Computed values

Crystal & Case & Functional & Remark & Result \\
\hline
Sr–Hf pair (neutral atoms, isolated) & lowest-lying state found, taken as positive with the positive pole at Hf & scalar-relativistic r2SCAN & - & electric dipole moment at an internuclear distance of 1.4 Å -0.73 D; electric dipole moment at an internuclear distance of 1.5 Å -0.98 D; electric dipole moment at an internuclear distance of 1.6 Å -1.32 D; electric dipole moment at an internuclear distance of 1.8 Å -2.31 D; electric dipole moment at an internuclear distance of 2 Å -5.10 D; electric dipole moment at an internuclear distance of 2.2 Å -4.80 D \\
reaction Cu(P(CH3)3)(acac)(g) + 3 Al(CH3)3(g) → CuAl2(s) + Al(acac)(CH3)2(g) + P(CH3)3(g) + 7/3 CH3CCH(g) + 35/6 H2(g) & acac: acetylacetonate & rev-vdW-DF2 & this method missed its lab check, putting depositions too far uphill & ΔE$_{rxn}$ (electronic) 3.77 eV; free energy change of the reaction at 200 °C, 1 bar of each gas -0.18 eV; free energy change of the reaction at 300 °C, 1 bar of each gas -0.80 eV; free energy change of the reaction at 400 °C, 1 bar of each gas -1.43 eV \\
bare W(110) surface & reaction Hf(NMe2)4 → Hf(NMe2)3* + NMe2* (Hf(NMe2)4 = tetrakis(dimethylamido)hafnium) at a full inhibitor layer of iodoethane (bound by EtI → C2H4* + I* + ½ H2; 2.7 per nm²), supercell area 1.48 nm², p$_{gas}$ = 10 Pa & transition-state theory on optB88-vdW//r2SCAN+rVV10 & not checked against measurements; from a constrained structure, not a true saddle; the inhibitors move aside, over an unknown barrier; the top may be a constrained point on the way into the layer; with estimated vibrations & common logarithm of the forward reaction rate coefficient (per second, from the adsorbed state) at 250 °C 0.0 \\
O-transfer channel of the gas-phase Ni(CO)$_{3}$ + N$_{2}$O reaction leading to NiO(CO)$_{3}$ + N$_{2}$ & - & PW6B95-D3(BJ)//ωB97X-D3(BJ) & the same calculation in ωB97M-V missed its lab check on transition metals' reaction enthalpies; a species has a lower, rearranged form & ΔH$_{rxn}$ at 298 K 0.9 kJ mol⁻¹ \\
the reaction H2* + Br* → HBr* + H* on Si/Ti-terminated C54-TiSi2(131) (axes a < b < c) & - & r2SCAN+rVV10//rev-vdW-DF2 & the same calculation in rev-vdW-DF2 missed its lab check; DFT didn't follow the whole path; the top lies below the separated reactants or products & activation energy relative to the separately adsorbed reactants 1.72 eV \\
self-trapped-hole peroxide state (q = +2) in a-In-Ga-Zn-O with In:Ga:Zn = 5:1:6 & within a few Å of an O site at the valence band maximum, originally coordinated to three Zn (1.96, 1.98, 2.00 Å) and one In (2.15 Å) & DD-PBE0 & a learned potential made the glass; not checked against measurements, and a related check on crystals missed; a single hole may be bound too weakly; one site in one model; includes a lasting rearrangement of the glass; a lower form of another sort isn't counted & defect correlation energy U_eff -1.24 eV \\
pyridine adsorbed on fluorinated rutile SnO2(110), with 4.7 terminal F and 4.7 bridging F per nm² & molecular adsorbate, areal density 0.78 nm⁻² & rev-vdW-DF2//r2SCAN+rVV10 & not checked against measurements; depends on the slab's thickness & adsorption energy, defined as E(adsorbate/surface) − E(surface) − E(free adsorbate) -1.08 eV \\
a 5-atom Pd cluster on Cu(100) & unreacted with the surface & r2SCAN+rVV10 & this method missed its lab check; a larger cell may hold a lower, longer shape; rests on an intact structure that is metastable against reacting with the surface & energy of the heaped or upright form less the flat-lying form 0.97 eV \\